Computed values

According to ωB97X-D3(BJ), a ligand-transfer intermediate in the gas-phase reaction RhF$_6$ + Zn(C$_2$H$_5$)$_2$ → Rh(C$_2$H$_5$)F$_5$ + Zn(C$_2$H$_5$)F (quartet, whose only reacting bonds are the old Zn-C and the new Zn-F) has a sum of atomic spin populations over the first reactant of 1.11.

According to ωB97X-D3(BJ), the transition state of the gas-phase abstraction ZrF4 + SiCl3 → ZrF3 + SiCl3F (doublet path) has a sum of atomic spin populations over the first reactant of 0.09.